First-principles data

Task: estimate the r2SCAN+rVV10 result for NH2 adsorbed on TiN(111) with a full monolayer of O at the next N lattice sites and 1/3 ML H bonded to the O (coverage 1.08 per nm², reacted: NH3 (with H from the surface, unbound)) (remark: not checked against measurements; an idealized termination; other products may be lower).
Answer: reactive adsorption energy from the gas (negative if exothermic) -3.47 eV

Task: estimate the HSE06-D3//r2SCAN+rVV10 result for atomic N adsorbed on α-cristobalite SiO2(101) with 4.9 Si-CH3 per nm² (coverage 0.61 per nm², reacted: CH3N (with CH3 from the surface, on Si)) (remark: not checked against measurements; other products may be lower).
Answer: reactive adsorption energy from the gas (negative if exothermic) -3.75 eV

Task: estimate the RPBE-D3//r2SCAN+rVV10 result for adsorbed ClF3 on an isolated S-deficient MoS2 monolayer, one out of every 16 upper-face S atoms being absent (coverage 0.72 per nm², reacted: split into F2Cl (unbound) and F (on Mo), 1 Cl-F bond opened) (remark: not checked against measurements; other products may be lower).
Answer: reactive adsorption energy from the gas (negative if exothermic) -3.59 eV

Task: estimate the HSE06-D3//r2SCAN+rVV10 result for GaEt3 adsorbed on bare amorphous InGaZnO4 (coverage 0.86 per nm², reacted: split into GaC4H10 (on O) and C2H5 (on Ga), 1 Ga-C bond opened) (remark: not checked against measurements; one small patch, and a learned potential made the glass; other products may be lower).
Answer: reactive adsorption energy from the gas (negative if exothermic) -2.89 eV

Q: What does vdW-DF2 give for HfCp2Me2 adsorbed on bare W(110) (coverage 0.88 per nm², reacted: split into HfC10H10 (on W) and 2 × CH3 (on W), 4 Hf-C bonds opened) (remark: the same calculation in r2SCAN+rVV10 missed its lab check; other products may be lower)?
A: The reactive adsorption energy from the gas (negative if exothermic) is -1.16 eV.

Task: estimate the vdW-DF2 result for tBuCOOH adsorbed on bare RuO2(110) (coverage 0.85 per nm², reacted: split into C5H9O2 (on Ru) and H (on O), 1 O-H bond opened) (remark: the same calculation in r2SCAN+rVV10 missed its lab check; other products may be lower).
Answer: reactive adsorption energy from the gas (negative if exothermic) -2.46 eV

Task: estimate the r2SCAN+rVV10 result for H2O2 adsorption on Si(100)-2×1 with a single F on each atom of every dimer (coverage 0.85 per nm², reacted: split into 2 × OH (on Si), 1 O-O bond opened) (remark: not checked against measurements; other products may be lower).
Answer: reactive adsorption energy from the gas (negative if exothermic) -6.05 eV

Q: What does RPBE-D3//r2SCAN+rVV10 give for EtSH adsorbed on bare AlN(10-10) (coverage 1.08 per nm², reacted: split into C2H5S (on Al) and H (on N), 1 S-H bond opened) (remark: not checked against measurements; other products may be lower)?
A: The reactive adsorption energy from the gas (negative if exothermic) is -2.96 eV.

Task: estimate the HSE06-D3//r2SCAN+rVV10 result for O2 on 2×1-reconstructed Si0.5Ge0.5(100) with both atoms of each dimer capped by one H (coverage 0.82 per nm², reacted: 2 of its O on 1 Si, inserted into a surface bond, and in the surface 1 Si-Si bond opened) (remark: not checked against measurements; one random arrangement of the alloy; other products may be lower).
Answer: reactive adsorption energy from the gas (negative if exothermic) -1.84 eV

Task: estimate the HSE06-D3//r2SCAN+rVV10 result for ZnEt2 adsorbed on bare α-Al2O3(0001) (coverage 0.73 per nm², reacted: split into ZnC2H5 (on O) and C2H5 (on Al), 1 Zn-C bond opened) (remark: not checked against measurements; other products may be lower).
Answer: reactive adsorption energy from the gas (negative if exothermic) -2.78 eV

Task: estimate the ωB97M-V//r2SCAN+rVV10 result for HI adsorbed on a β-Si3N4(0001) surface terminated with 6.0 NH2 nm⁻² and 6.0 NH nm⁻² (coverage 0.67 per nm², reacted: split into I (unbound) and H (on N), 1 I-H bond opened) (remark: not checked against measurements; other products may be lower).
Answer: reactive adsorption energy from the gas (negative if exothermic) -1.18 eV

Task: estimate the RPBE-D3//r2SCAN+rVV10 result for SiHCl3/m-ZrO2(-111) (clean surface) (coverage 0.75 per nm², reacted: split into SiHCl2 (on O and Zr) and Cl (on Zr), 1 Si-Cl bond opened) (remark: not checked against measurements; other products may be lower).
Answer: reactive adsorption energy from the gas (negative if exothermic) -2.11 eV